{"compound": "AsSbSTe₂", "system": "isolated sheet, in-plane strain: +3.2%, biaxial", "method": "PET-OMat-S+D3(BJ) (machine-learned potential)", "strain energy per atom [meV per atom]": 12.45, "mean in-plane 2D stress (positive = tensile) [N/m]": 2.179}
{"compound": "Sn3SiC4", "space_group": "P-43m", "system": "+2.4% biaxial strain in the (001) plane, other dimensions held", "method": "PBE", "strain energy per atom [meV per atom]": 16.51, "average in-plane normal stress (+ tensile, − compressive) [GPa]": 7.101}
{"compound": "In4Ga4SSe7", "space_group": "P3m1", "system": "+1.5% biaxial strain in the (0001) plane", "method": "PBE+D3(BJ)", "strain energy per atom [meV per atom]": 3.036, "average in-plane normal stress (+ tensile, − compressive) [GPa]": 1.304}
{"compound": "CuGe₂N₃", "space_group": "Cmc2₁, no. 36", "system": "(001) in-plane biaxial strain of -1.6%", "method": "PET-MAD-S 1.6 (machine-learned potential)", "strain energy per atom [meV per atom]": 6.699, "average in-plane normal stress (+ tensile, − compressive) [GPa]": -6.104}